Computed values

[r2SCAN+D3(BJ)] In₄SSe₃, antimony on the selenium site (site 3 of 3) in a sheet, 1 out of 12: total spin moment m_s of the cell = 1 μB, largest atomic spin magnetic moment = 0.284 μB
[r2SCAN+rVV10] Al₆CoNi₂Pt₃ (space group #12): total spin moment m_s of the cell = 3.108 μB, largest atomic spin magnetic moment = 1.462 μB
[r2SCAN-L] CaCo₆Sb₄ (space group #187), lead on the antimony site (9-fold site), 1 out of 12 (remark: doubtful): total spin moment m_s of the cell = 8.489 μB, largest atomic spin magnetic moment = 0.577 μB
[r²SCAN] rock-salt MgO, gallium on the magnesium site, x_Ga = 6.25% (remark: doubtful): total spin moment m_s of the cell = 0.968 μB, largest atomic spin magnetic moment = 0.400 μB
[GGA-PBEsol] CuGeSe₇Y₃ (space group #173), manganese on the copper site, 1 out of 4 (remark: doubtful: the moment doesn't fit the electron count, so bands are partly filled on this k-mesh): total spin moment m_s of the cell = 4.5 μB, largest atomic spin magnetic moment = 3.934 μB
[BEEF-vdW] BaO₈TiV₂ (space group #12), neutral missing barium atom, 48-atom supercell: total spin moment m_s of the cell = 1.999 μB, largest atomic spin magnetic moment = 0.131 μB
[HSE] Cd₃HgS₆Zn₂ (space group #156), phosphorus on the sulfur site (site 5 of 6), 1 out of 18 (remark: doubtful): total spin moment m_s of the cell = 0.000 μB, largest atomic spin magnetic moment = 0.000 μB
[r2SCAN+D3(BJ)-ATM] stannite CdCu₂GeSe₄ (space group #121), molybdenum on the germanium site, 1 out of 5: total spin moment m_s of the cell = 2 μB, largest atomic spin magnetic moment = 1.428 μB
[r²SCAN] O₅Ta₂ (space group #65), carbon on the oxygen site (site 1 of 3), 1 out of 20: total spin moment m_s of the cell = 2 μB
[r2SCAN+D3(BJ)-ATM] HfO₄Zn₂ (space group #12), antimony on the zinc site, 1 out of 10: total spin moment m_s of the cell = 1 μB, largest atomic spin magnetic moment = 0.143 μB
[GGA-PBEsol] GeO₈S₂ (space group #12), neutral interstitial lithium atom, 33-atom supercell: total spin moment m_s of the cell = 1 μB, largest atomic spin magnetic moment = 0.689 μB
[GGA-PBEsol] CoNi₂Pt₉ (space group #123), neutral missing platinum atom (site 3 of 4), 48-atom supercell (remark: doubtful): total spin moment m_s of the cell = 19.5 μB
[LDA] m-LaNbO₄, germanium on the niobium site, 1 out of 4: total spin moment m_s of the cell = 0.998 μB, largest atomic spin magnetic moment = 0.124 μB
[r2SCAN+D3(BJ)] Ba₂Cu₂Se₅Th (space group #12), neutral copper-on-selenium antisite defect (site 1 of 3), 30-atom supercell (remark: doubtful): total spin moment m_s of the cell = 0.499 μB, largest atomic spin magnetic moment = 0.037 μB
[GGA-PBEsol] Cs4CdNi3F12 (space group R-3m), neutral Cs vacancy (site 1 of 2), 40-atom cell: total spin moment m_s of the cell = 13 μB, largest atomic spin magnetic moment = 1.811 μB
[GGA-PBEsol] Ca₂SeTe (space group #123), neutral missing calcium atom (next to 2 Se and 4 Te), 32-atom supercell (remark: doubtful): total spin moment m_s of the cell = 0.213 μB, largest atomic spin magnetic moment = 0.025 μB
[r²SCAN] Al₇As₂P₄Sb (space group #160), neutral missing phosphorus atom (site 3 of 4), 56-atom supercell (remark: doubtful): total spin moment m_s of the cell = 0.333 μB, largest atomic spin magnetic moment = 0.032 μB
[r²SCAN] Fe₅La₃O₁₂ (space group #230), calcium on the lanthanum site, 1 out of 12: total spin moment m_s of the cell = 99 μB, largest atomic spin magnetic moment = 4.114 μB
[TM] HgNa₂Se₄Sn (space group #82), silver on the mercury site, 1 out of 4: total spin moment m_s of the cell = 1 μB, largest atomic spin magnetic moment = 0.192 μB
[vdW-DF] InFeB2O6 (space group R-3), Zn substituting for In, 1 in 4 (remark: not the ground state): total spin moment m_s of the cell = 19 μB, largest atomic spin magnetic moment = 4.063 μB
[WC] K2PtC6N6 (space group P-31m), Ga substituting for C, 1 in 18: total spin moment m_s of the cell = 1 μB, largest atomic spin magnetic moment = 0.852 μB
[GGA-PBEsol] Sr-hardystonite (O₇Si₂Sr₂Zn), bismuth on the silicon site, 1 out of 8: total spin moment m_s of the cell = 1 μB, largest atomic spin magnetic moment = 0.334 μB
[vdW-DF-cx] BaFe2P2O8 (space group R-3), As substituting for P, 1 in 8: total spin moment m_s of the cell = 32 μB, largest atomic spin magnetic moment = 3.560 μB
[LDA] naquite (FeSi), iridium on the iron site, 1 out of 16 (remark: doubtful: the moment doesn't fit the electron count, so bands are partly filled on this k-mesh): total spin moment m_s of the cell = 0.835 μB, largest atomic spin magnetic moment = 0.087 μB